Computed values

| Formula | Space group | Theory | ΔEf [eV atom⁻¹] |
|---|---|---|---|
| AuNi3Hf4 | No. 38 | r²SCAN | -0.49 |
| CoNiLa2O6 | No. 148 | HSE06 | -2.42 |